YSc3Pd4 (P4/mmm)
functional: SevenNet-0 (machine-learned potential)
atomic volume: 19.2 Å^3/atom